DFT results

r2SCAN ΔSCF on r2SCAN+rVV10 geometries gives a C atom (in C5H14NOSn; bonded to H, 2 C and Sn) of the adsorbed product of the step O-Sn(iPr)(NMe2)2* + H2O → O-Sn(iPr)(NMe2)(OH)* + HNMe2 (earlier: Sn(iPr)(NMe2)3 binds at O-H and loses NMe2 as HNMe2) on hydroxyl-covered wurtzite-type ZnO(0001) bearing 5.6 bridge-bonded OH groups per square nanometer (θ = 0.92 nm⁻²) (remark: its lab check passed, but had no case like this; the slab has an unscreened polarization field; the slab's own field lowers the top's lines by roughly 0.2 eV against the substrate's; the product may have lower forms) a C 1s core ionization energy (relative to the vacuum level of the surface with no adsorbate, calibrated using one experimental peak) of 287.70 eV.
PBEsol gives the band of the antisymmetric C-H stretch of CH3 bonded to C (the lower in wavenumber of 2 such; 2 modes per cell) at the reacting site after the step Ru(dmbd)(CO)3 → Ru(dmbd)(CO)2* + CO* (dmbd = 2,3-dimethylbutadiene) on bare (110)-oriented W (1.1 nm² surface cell) (remark: not checked against measurements; the product may have lower forms) an infrared intensity I_⊥ (per cell, field perpendicular to the surface plane) of 8.0 km/mol.
LAK on r2SCAN geometries predicts that an In atom (neighbours O at 2.01, 2.03 and 2.14 Å; nearest metal Zn at 2.88 Å; 2.89 Å from the defect) with the most spin in its sphere at an O vacancy holding one H (charge 0; as H on metal; the missing O was bonded to 1 In and 2 Zn; nearest metals Zn at 1.6 Å, In at 2.1 Å, Zn at 2.3 Å, In at 2.9 Å and Zn at 3.4 Å) in indium zinc oxide (amorphous, 1 In per 1 Zn) (remark: a learned potential made the glass; this form is never the stable one in HSE06) has a s-channel spin population in the atom's projector augmented-wave sphere of 0.094 electrons, an on-site p spin magnetisation within the PAW radius of 0.098 electrons and a d-orbital spin population in the atom's PAW sphere of 0.001 electrons.
r2SCAN with HSE06 band edges predicts that vanadium (V, which isn't a vacancy) on Sr's site in cubic SrTiO3 in Pm-3m (in the growth that favours it most, with chemical potentials relative to the elements of -0.08 eV for V and -2.35 eV for Sr) (remark: not checked against measurements) has an E_form at the VBM (q = +3) of -5.35 eV, an E_form at the VBM (q = +2) of -3.59 eV, an E_form at the VBM (q = +1) of -1.64 eV, an E_form at the VBM (q = 0) of 1.19 eV and a formation energy with the Fermi level at midgap of -0.36 eV.